DFT results

NbMo<sub>4</sub> (Fmmm, #69), (0 1 0)-oriented surface, 9.0 Å thick film by N12 → electron work function 4.19 eV